Computed values

Task: estimate the TASK result for near-interface Zn_Al in an a-Al₂O₃/a-InGaZnO₄ stack (4.9 Å into the amorphous Al2O3 from interface 2, at a site bonded to 5 O) (remark: one site in one model; the glass itself may hold the carrier; the same calculation in HSE06 missed its lab check).
Answer: transition level above valence band of amorphous InGaZnO4 (0/-1) 0.33 eV

Task: estimate the PBEsol on HSE06 geometries result for an Al dopant on a Ga site complexed with a Ca dopant on a Ga site in monoclinic gallium oxide (charge 0, spin 1/2, on the Ga site with 6 O at a mean 2.00 Å and the Ga site with 6 O at a mean 2.00 Å, about C1 symmetry, nucleus: Al with 6 O at 1.88 to 1.96 Å, part of the defect, 1.96 Å from the atom with the most spin).
Answer: quadrupole coupling eQVzz/h of ²⁷Al 2.16 MHz and net spin on the atom (in its Voronoi cell) -0.004 electrons

Task: estimate the ωB97M(2) with measured sublimation enthalpies and rev-vdW-DF2's formation energy of the solid result for the reaction Ni(iPr-dad)2(g) + SiH4(g) → NiSi(s) + 2 iPr-dad(g) + 2 H2(g) (iPr-dad: 1,4-diisopropyl-1,4-diazabutadiene) (remark: the same calculation in ωB97M-V missed its lab check).
Answer: reaction enthalpy at 298 K -0.65 eV

Q: What does rev-vdW-DF2 give for the reaction tmm* → CH2C(CH)CH2* + H* on Hf/N-terminated HfN(100) (tmm: trimethylenemethane) (remark: this method missed its lab check)?
A: The activation barrier from the adsorbed reactant is 1.57 eV.